Q: What does MS2 give for the GaAs (110) surface (16.3 Å slab)?
A: The VBM depth below vacuum is 5.11 eV.
When it is measured, the ionisation energy is 5.47 eV ((110) face, 300 K, photoelectric threshold).

Q: What does PBE give for Al$_\text{P}$ (q = 0) in Al$_{2}$PAs (space group P$\bar{4}$m2) (calculated in a cell of 32 atoms)?
A: The mean radial shift ⟨Δr⟩ of the defect's first neighbours (negative if inward) is 0.144 angstrom and the maximum host-atom displacement is 0.232 angstrom.

Q: What does r2SCAN give for a 2D slab of Al$_{4}$Te$_{2}$SeS?
A: The VBM depth below vacuum is 5.83 eV.

Q: What does rSCAN give for the (100) surface of In2AlSb3 (space group I-4m2) (9.1 Å film)?
A: The VBM depth below vacuum is 4.90 eV.

Q: What does PBE give for a 2D slab of ZnPbO$_{2}$?
A: The lattice constant a is 3.983 angstrom, the ⟨d$_{NN}$⟩ is 2.109 angstrom, the thickness t measured between outermost atomic centres is 1.629 angstrom and the average distance from Pb to its 4 nearest neighbors is 2.330 angstrom.

Task: estimate the rVV10 result for a 2D slab of AlB$_{3}$P$_{4}$ (space group C2/m) (1L nanosheet).
Answer: EA 4.94 eV

Q: What does PET-MAD-S 1.6+D3(BJ) (machine-learned potential) give for In$_{5}$As$_{4}$Sb (space group I$\bar{4}$m2)?
A: The bulk modulus B is 55 GPa.

Q: What does PBE give for N$_\text{O}$ (6-fold site) in A-type La$_{2}$O$_{3}$ (+1% (0001) epitaxial strain, dopant fraction 1/18)?
A: The computed maximum gap around the Fermi energy is 2.417 eV and the computed HOMO-LUMO gap is 0.354 eV.
In experiments on undoped La2O3 (P-3m1), the band gap is 6.0 eV (approximate).